CaPdIn5 intermetallic (P4/mmm, tetragonal), neutral indium monovacancy (VIn) (12-fold site), 28-atom cell, chemical potentials of the pure elements
functional: DFT-PBEsol
formation energy: 1.04 eV

ordered Mg0.5Zn0.5Te(110) (I-42d, tetragonal), 6.7 Å thick
functional: r2SCAN+rVV10
VBM depth below vacuum: 5.71 eV

tungsten molybdenum aluminum nitride WMoAl2N4 (P3m1, trigonal), (11-20) facet, 6.0 Å thick
functional: PBEsol+DMFT
computed band-gap energy: 0.46 eV

PdCrO4 (Cmmm)
functional: DFT-r2SCAN
mean density of states in a window of roughly ±0.2 eV centred on EF: 0.390 states/eV per atom
spin polarisation near the Fermi level: 94.26 %
largest local magnetic moment (spin contribution): 2.137 μB

ScNiCu intermetallic (I4mm, tetragonal), platinum incorporated on the copper sublattice (PtCu), 1 out of 9
functional: DFT-HSE06
mean density of states in a window of roughly ±0.4 eV centred on EF: 0.500 states/eV per atom

tetragonal HfO2, cobalt incorporated on the hafnium sublattice (CoHf), doped with 6.25% cobalt
functional: DFT-HSE06
computed maximum bandgap in the neighbourhood of the Fermi energy: 2.493 eV
computed energy of the lowest unoccupied state relative to the highest occupied state: 2.493 eV
total magnetization of the cell: 5 μB
largest local magnetic moment (spin contribution): 3.283 μB
lab value: undoped HfO2 (monoclinic, P21/c): band gap 5.7 eV

L12 VRh3, indium incorporated on the vanadium sublattice (In_V), 1 out of 8
functional: TM
remark: doubtful: it includes the strain energy of another functional's geometry
substitutional energy: 0.49 eV

Hf3Zr3CN5 (P3m1, trigonal)
functional: DFT-r2SCAN
lattice constant a: 3.238 Å
lattice parameter c: 15.88 Å

ordered Sr0.5Ca1.5Zn(110) (P4mm, tetragonal), 5.3 Å thick
functional: BLYP
remark: doubtful
mean density of states in a window of roughly ±0.2 eV centred on EF: 0.969 states/eV per atom

barium chromium oxide BaCrO4 (Cmcm, orthorhombic), (001) facet, 11.9 Å thick
functional: optB88-vdW
VBM depth below vacuum: 6.82 eV

AuAg5Zn6 (Cmmm)
functional: vdW-DF2
mean density of states in a window of roughly ±0.4 eV centred on EF: 0.245 states/eV per atom

double perovskite CaHe2ZrF6, neutral zirconium monovacancy (VZr), 40-atom host supercell
functional: r2SCAN+D3(BJ)-ATM
total magnetization of the cell: 4 μB